{"compound": "Zn₅Ag₂Cu", "space_group": "I4/mmm", "method": "r2SCAN meta-GGA", "enthalpy of formation [eV atom⁻¹]": 0.0}